First-principles data

Calculations on S2Se2VZr (P-3m1) (+3% (0001) biaxial strain) with PBE+D3(BJ) yield an out-of-plane strain normal to (0001) of -1.641 %.
Calculations on ordered TaW0.5Mo0.5Se4 (P3m1) (-3% (0001) biaxial strain) with PBE+D3(BJ) yield an out-of-plane strain normal to (0001) of 0.939 %.
With PBEsol, we obtain for CoRuSb2Si2 (R3m) (+1% (0001) biaxial strain) an out-of-plane strain normal to (0001) of -1.440 %.
With PBEsol, we obtain for Al4C6Hf3 (R-3m) (+0.75% (0001) biaxial strain) an out-of-plane strain normal to (0001) of -0.322 %.
With PBE, we obtain for ordered Na0.5Li0.5S (P6_3/mmc) (+0.75% (0001) biaxial strain) an out-of-plane strain normal to (0001) of -0.337 %.
Calculations on S2SeTe3Zn6 (P31m) (+1.6% (0001) biaxial strain) with PBEsol yield an out-of-plane strain normal to (0001) of -0.909 %.
With rev-vdW-DF2, we obtain for Mo2STe3 (P-3m1) (-2.25% biaxial strain in the (0001) plane) an out-of-plane strain normal to (0001) of 1.052 %.
With PBEsol, we obtain for FeIr3Sn4 (R3) (+1.6% biaxial strain in the (0001) plane) (remark: not the ground state) an out-of-plane strain normal to (0001) of -2.486 %.
Calculations on manganese monosulfide (R-3m) (-3.6% (0001) biaxial strain) with PBEsol yield an out-of-plane strain normal to (0001) of 3.428 %.
Calculations on t-elemental selenium (-2.4% (0001) biaxial strain) with PBE+D3(BJ) yield an out-of-plane strain normal to (0001) of 1.365 %.
With PBE+D3(BJ), we obtain for MoSSe (P-6m2) (-2.25% (0001) biaxial strain) an out-of-plane strain normal to (0001) of 0.856 %.
With PBEsol, we obtain for MoN2Ti (P-6) (+3% (0001) biaxial strain) an out-of-plane strain normal to (0001) of -1.105 %.
With r2SCAN, we obtain for As2B5P3 (R3m) (+3% (0001) biaxial strain) an out-of-plane strain normal to (0001) of -0.527 %.
With PBE, we obtain for Ge2N4Si (R3m) (-1.5% (0001) biaxial strain) an out-of-plane strain normal to (0001) of 0.415 %.
Calculations on ordered Cd0.5Zn0.5O (P3m1) (-0.75% (0001) biaxial strain) with PBE yield an out-of-plane strain normal to (0001) of 0.610 %.
With PBEsol, we obtain for AuCu2Ni6Sn3 (P-3m1) (+1% (0001) biaxial strain) an out-of-plane strain normal to (0001) of -0.695 %.